{"formula": "Sn4Se5", "sg": "I4/m", "xc": "HSE06", "softest optical mode frequency at q = 0 (negative if unstable) [cm^-1]": 36.40}